DFT results

formula & space group & method & remark & mixing energy relative to Mn$_{2}$V$_{2}$O$_{7}$ and Mn$_{2}$P$_{2}$O$_{7}$ in the C2/m structure [meV atom⁻¹] \\
\hline
Mn$_{2}$O$_{7}$PV & Cm & PBEsol+U & doubtful: it includes the strain energy of another functional's geometry & -10.94 \\